Computed values

PBE0-D3(BJ)/SMD//B3LYP-D4 predicts that the aqueous Cd–S oxidation reaction between H$_{2}$O$_{2}$ and the Cd(OH)(H$_{2}$O)$_{2}$–SH molecular cluster model of CdS (multistep oxidation in 1 M etchant with 3 extra explicit solvent waters) (remark: this method missed its lab check; the metal has fewer neighbors than in many solids, so may react far more easily than its film; the metal may hold too few waters; ωB97M-V's barriers on metals are below measured ones) has a Gibbs free energy of activation ΔG‡ at 25 °C for the greatest climb from the reactants or any previously reached minimum of 117.8 kJ mol⁻¹ and a per-bond log10 TST rate (rate in s⁻¹) for 1 M etchant at T = 25 °C of -7.8.
LC-ωPBE-D3(BJ)/SMD//B3LYP-D4 gives the aqueous oxidation of the Si-Si bond of Si(BH3⁻)(SiH3)(OH)-SiH3 (a cluster model of silicon with boron) by peracetic acid (3 further explicit waters, etchant at 1 mol/L, one-step oxidation) (remark: this method missed its lab check) a Gibbs free energy of activation ΔG‡ at 25 °C for the greatest climb from the reactants or any previously reached minimum of 110.7 kJ mol⁻¹ and a per-bond log10 TST rate (rate in s⁻¹) for 1 M etchant at T = 25 °C of -6.6.
r2SCAN-D4/SMD//B3LYP-D4 gives aqueous-phase silicon–nitrogen bond hydrolysis assisted by H$_{2}$SO$_{4}$ in silicon nitride modeled as the Si(NHSiH$_{3}$)$_{2}$F-NHSiH$_{3}$ cluster (microsolvated by 3 additional H2O, c(preassociated etchant) = 1 mol/L, associative path) (remark: this method missed its lab check; another of the molecules may react from a side branch more easily; ωB97M-V's Si-N barriers are far below those from measured etch rates) an activation free energy at 25 °C (largest rise from the reactants or any earlier minimum, on or off the pathway) of 36.0 kJ mol⁻¹ and a log10(k$_{Eyring}$/s⁻¹) per bond at 25 °C with 1 mol/L pre-associated etchant of 6.5.
ωB97M-V/C-PCM//B3LYP-D4 predicts that the cleavage of the Si–O bond by H$_{3}$PO$_{4}$ in water for the Si(OH)$_{2}$F-OSi(OH)$_{3}$ cluster model of SiO$_{2}$ (no further explicit solvent waters, etchant at 1 M, associative alternative path, not the lowest located) (remark: this method missed its lab check) has a Gibbs free energy of activation ΔG‡ at 25 °C for the greatest climb from the reactants or any previously reached minimum of 65.1 kJ mol⁻¹.
PBE0-D3(BJ)/SMD//B3LYP-D4 predicts that the aqueous cleavage of the Ge-O bond of GeH(GeH3)2-OH (a cluster model of germanium) by OH⁻ (explicit solvation by 3 further H2O, 1 mol dm⁻³ etchant, by an associative mechanism) (remark: this method missed its lab check) has a Gibbs free energy of activation ΔG‡ at 25 °C for the greatest climb from the reactants or any previously reached minimum of 38.8 kJ mol⁻¹ and a per-bond log10 TST rate (rate in s⁻¹) for 1 M etchant at T = 25 °C of 6.0.
LC-ωPBE-D3(BJ)/SMD//B3LYP-D4 gives acid hydrolysis of the Ge–O bond in GeF$_{3}$-OSiH$_{3}$ (a cluster model of SiGe oxide) with aqueous H$_{3}$O⁺ (explicit solvation by 3 further H2O, 1 mol dm⁻³ etchant, by an associative mechanism) (remark: this method missed its lab check) a Gibbs free energy of activation ΔG‡ at 25 °C for the greatest climb from the reactants or any previously reached minimum of 48.9 kJ mol⁻¹ and a per-bond log10 TST rate (rate in s⁻¹) for 1 M etchant at T = 25 °C of 4.2.
PBE0-D3(BJ)/SMD//B3LYP-D4 predicts that HF$_{2}$⁻-induced Si–H bond rupture in SiH(SiH$_{3}$)(OH)-H (a molecular model of silicon) in aqueous media (explicit solvation by 3 further H2O, 1 mol dm⁻³ etchant, by an associative mechanism) (remark: this method missed its lab check) has a Gibbs free energy of activation ΔG‡ at 25 °C for the greatest climb from the reactants or any previously reached minimum of 58.0 kJ mol⁻¹ and a per-bond log10 TST rate (rate in s⁻¹) for 1 M etchant at T = 25 °C of 2.6.
ωB97M-V/C-PCM//B3LYP-D4 predicts that HF$_{2}$⁻-mediated Si–O bond scission in the SiO$_{2}$ model cluster Si(OH)$_{2}$F-OSi(OH)$_{3}$ in water (no extra explicit H2O, [etchant] = 1 M, associative mechanism) (remark: this method missed its lab check; with so few waters the barrier may be far off) has a Gibbs free energy of activation ΔG‡ at 25 °C for the greatest climb from the reactants or any previously reached minimum of 37.4 kJ mol⁻¹ and a per-bond log10 TST rate (rate in s⁻¹) for 1 M etchant at T = 25 °C of 6.2.
r2SCAN-D4/SMD//B3LYP-D4 gives cleavage of the Si–C bond in Si(OH)$_{2}$F-CH$_{3}$, a molecular model of low-k organosilicate glass, by aqueous HF + H$_{3}$O⁺ (with 3 extra waters treated explicitly, 1 mol L⁻¹ preassembled etchant, via an associative path other than the lowest path identified) (remark: this method missed its lab check) a Gibbs free energy of activation ΔG‡ at 25 °C for the greatest climb from the reactants or any previously reached minimum of 139.0 kJ mol⁻¹.
ωB97M-V/SMD//B3LYP-D4 predicts that the aqueous cleavage of the Si-N bond of Si(SiH3)2(NH2)-NHSiH3 (a cluster model of silicon-rich nitride) by HF with H3O⁺ (microsolvated by 3 additional H2O, c(preassociated etchant) = 1 mol/L, associative path) (remark: this method missed its lab check; probably overstates the barrier, as another protonated group would leave first; rough, as its top isn't a saddle; ωB97M-V's Si-N barriers are far below those from measured etch rates) has a Gibbs free energy of activation ΔG‡ at 25 °C for the greatest climb from the reactants or any previously reached minimum of 21.2 kJ mol⁻¹ and a log10(k$_{Eyring}$/s⁻¹) per bond at 25 °C with 1 mol/L pre-associated etchant of 9.1.
PBE0-D3(BJ)/SMD//B3LYP-D4 predicts that the aqueous cleavage of the Si-O bond of SiF3-OGa(OH)2(H2O) (a cluster model of a silicate of Ga) by HF with H3O⁺ (3 further explicit waters, etchant at 1 mol/L, its parts already together, associative path) (remark: this method missed its lab check; the metal has fewer neighbors than in many solids, so may react far more easily than its film; the metal may hold too few waters; forms with a further bridge, which can be much lower, were left out) has a Gibbs free energy of activation ΔG‡ at 25 °C for the greatest climb from the reactants or any previously reached minimum of 40.4 kJ mol⁻¹ and a log10(k$_{Eyring}$/s⁻¹) per bond at 25 °C with 1 mol/L pre-associated etchant of 5.7.
LC-ωPBE-D3(BJ)/SMD//B3LYP-D4 predicts that B-O bond cleavage in B(OH)$_{2}$-OSi(OH)$_{3}$ (a borosilicate glass cluster model) by F⁻ in aqueous solution (1 extra explicit H2O, etchant concentration 1 mol/L, stepwise via adduct) (remark: this method missed its lab check; with so few waters the barrier may be far off) has a Gibbs free energy of activation ΔG‡ at 25 °C for the greatest climb from the reactants or any previously reached minimum of 84.3 kJ mol⁻¹ and a per-bond log10 TST rate (rate in s⁻¹) for 1 M etchant at T = 25 °C of -2.0.
LC-ωPBE-D3(BJ)/SMD//B3LYP-D4 predicts that the H$_{3}$PO$_{4}$-aided aqueous reaction of water with the SiGe model cluster GeH$_{3}$-SiH$_{3}$ that breaks the Ge–Si bond (explicit solvation by 3 extra waters, 1 molar etchant, direct channel, not via an adduct) (remark: this method missed its lab check; ωB97M-V's barriers for Ge and SiGe are far above those from measured etch rates) has a Gibbs free energy of activation ΔG‡ at 25 °C for the greatest climb from the reactants or any previously reached minimum of 198.1 kJ mol⁻¹ and a per-bond log10 TST rate (rate in s⁻¹) for 1 M etchant at T = 25 °C of -21.9.
LC-ωPBE-D3(BJ)/SMD//B3LYP-D4 predicts that the NH$_{3}$-promoted hydrolytic scission of the Si–O bond of Si(OH)$_{2}$-O in the cyclic cluster Si(OH)$_{2}$O(SiH$_{2}$O)$_{2}$ modelling strained SiO$_{2}$, in water (explicit solvation by 3 further H2O, 1 mol dm⁻³ etchant, by an associative mechanism) (remark: this method missed its lab check) has a Gibbs free energy of activation ΔG‡ at 25 °C for the greatest climb from the reactants or any previously reached minimum of 50.3 kJ mol⁻¹ and a per-bond log10 TST rate (rate in s⁻¹) for 1 M etchant at T = 25 °C of 4.0.
LC-ωPBE-D3(BJ)/SMD//B3LYP-D4 gives the aqueous cleavage of the Si-N bond of Si(NHSiH3)2(NH2)-NHSiH3 (a cluster model of silicon nitride) by water (helped by H3PO4) (3 further explicit waters, etchant at 1 mol/L, associative path) (remark: this method missed its lab check; another of the molecules may react from a side branch more easily; ωB97M-V's Si-N barriers are far below those from measured etch rates) a Gibbs free energy of activation ΔG‡ at 25 °C for the greatest climb from the reactants or any previously reached minimum of 35.1 kJ mol⁻¹ and a per-bond log10 TST rate (rate in s⁻¹) for 1 M etchant at T = 25 °C of 6.6.
ωB97M-V/C-PCM//B3LYP-D4 predicts that Si–N bond rupture upon H$_{3}$PO$_{4}$ attack on the silicon nitride model compound SiF$_{3}$-NHSi(NH$_{2}$)$_{3}$ in aqueous media (explicit solvation by 3 further H2O, 1 mol dm⁻³ etchant, by an associative mechanism) (remark: this method missed its lab check; ωB97M-V's Si-N barriers are far below those from measured etch rates) has a Gibbs free energy of activation ΔG‡ at 25 °C for the greatest climb from the reactants or any previously reached minimum of 38.9 kJ mol⁻¹ and a per-bond log10 TST rate (rate in s⁻¹) for 1 M etchant at T = 25 °C of 6.0.
PBE0-D3(BJ)/SMD//B3LYP-D4 gives the aqueous cleavage of the W-O bond of WO2(OH)-OWO2OH (a cluster model of WO3) by oxalic acid (3 further explicit waters, etchant at 1 mol/L, an alternative to the lowest path found, a path on which the metal first binds the new group) (remark: this method missed its lab check; rough, as a constrained structure stands in for a saddle; the metal has fewer neighbors than in many solids, so may react far more easily than its film; the metal may hold too few waters; ωB97M-V's barriers on metals are below measured ones; forms with a further bridge, which can be much lower, were left out) a Gibbs free energy of activation ΔG‡ at 25 °C for the greatest climb from the reactants or any previously reached minimum of 47.5 kJ mol⁻¹.
r2SCAN-D4/SMD//B3LYP-D4 gives HF$_{2}$⁻-mediated Si–O bond scission in the SiO$_{2}$ model cluster SiF$_{3}$-OSi(OH)$_{3}$ in water (explicit solvation by 2 further H2O, 1 mol dm⁻³ etchant, by an associative mechanism) (remark: this method missed its lab check) a Gibbs free energy of activation ΔG‡ at 25 °C for the greatest climb from the reactants or any previously reached minimum of 26.4 kJ mol⁻¹ and a per-bond log10 TST rate (rate in s⁻¹) for 1 M etchant at T = 25 °C of 8.2.
ωB97M-V/C-PCM//B3LYP-D4 predicts that Si–O bond cleavage in Si(OH)F$_{2}$-OSi(OH)$_{3}$ (SiO$_{2}$ cluster model) by HF with H$_{3}$PO$_{4}$ in aqueous solution (microsolvated by 3 additional H2O, c(preassociated etchant) = 1 mol/L, associative path) (remark: this method missed its lab check) has a Gibbs free energy of activation ΔG‡ at 25 °C for the greatest climb from the reactants or any previously reached minimum of 51.3 kJ mol⁻¹ and a log10(k$_{Eyring}$/s⁻¹) per bond at 25 °C with 1 mol/L pre-associated etchant of 3.8.
r2SCAN-D4/SMD//B3LYP-D4 predicts that the oxidation of the Si–Ge bond in SiGe (modeled by the cluster Si(OH)$_{3}$-GeH$_{3}$) by H$_{2}$O$_{2}$ combined with NH$_{3}$ in aqueous solution (+3 explicit H2O, [preassociated etchant] = 1 M, stepwise oxidation) (remark: this method missed its lab check; ωB97M-V's barriers for Ge and SiGe are far above those from measured etch rates) has a Gibbs free energy of activation ΔG‡ at 25 °C for the greatest climb from the reactants or any previously reached minimum of 42.8 kJ mol⁻¹ and a log10(k$_{Eyring}$/s⁻¹) per bond at 25 °C with 1 mol/L pre-associated etchant of 5.3.
r2SCAN-D4/SMD//B3LYP-D4 gives the aqueous cleavage of the Si-O bond of Si(CH3)2-O in the ring Si(CH3)2O(SiH2O)3 (a cluster model of a low-k organosilicate) by acid hydrolysis with H3O⁺ (explicit solvation by 3 further H2O, 1 mol dm⁻³ etchant, by an associative mechanism) (remark: this method missed its lab check; probably too high, as the hydronium must stay beside the bond) a Gibbs free energy of activation ΔG‡ at 25 °C for the greatest climb from the reactants or any previously reached minimum of 105.3 kJ mol⁻¹ and a per-bond log10 TST rate (rate in s⁻¹) for 1 M etchant at T = 25 °C of -5.7.
ωB97M-V/SMD//B3LYP-D4 gives F⁻-assisted Si–Ge bond oxidation by H$_{2}$O$_{2}$ in water for the SiH$_{2}$(OH)-GeH$_{3}$ cluster model of SiGe (+3 explicit H2O, [preassociated etchant] = 1 M, stepwise oxidation) (remark: this method missed its lab check; ωB97M-V's barriers for Ge and SiGe are far above those from measured etch rates) a Gibbs free energy of activation ΔG‡ at 25 °C for the greatest climb from the reactants or any previously reached minimum of 68.2 kJ mol⁻¹ and a log10(k$_{Eyring}$/s⁻¹) per bond at 25 °C with 1 mol/L pre-associated etchant of 0.9.
r2SCAN-D4/SMD//B3LYP-D4 gives the aqueous cleavage of the Mo-N bond of MoO2(OH)-NHMoO2OH (a cluster model of the oxidised surface of a nitride of Mo) by F⁻ (3 further explicit waters, etchant at 1 mol/L, a path on which the metal first binds the new group) (remark: this method missed its lab check; the metal has fewer neighbors than in many solids, so may react far more easily than its film; the metal may hold too few waters; ωB97M-V's barriers on metals are below measured ones; forms with a further bridge, which can be much lower, were left out) a Gibbs free energy of activation ΔG‡ at 25 °C for the greatest climb from the reactants or any previously reached minimum of 16.0 kJ mol⁻¹ and a per-bond log10 TST rate (rate in s⁻¹) for 1 M etchant at T = 25 °C of 10.0.
PBE0-D3(BJ)/SMD//B3LYP-D4 predicts that the aqueous cleavage of the Si-H bond of Si-H at a corner of a ten-atom cage cut from silicon and capped with H, as on a (111) face (a cluster model of silicon) by water (helped by H3PO4) (3 further explicit waters, etchant at 1 mol/L, associative path) (remark: this method missed its lab check) has a Gibbs free energy of activation ΔG‡ at 25 °C for the greatest climb from the reactants or any previously reached minimum of 142.1 kJ mol⁻¹ and a per-bond log10 TST rate (rate in s⁻¹) for 1 M etchant at T = 25 °C of -12.1.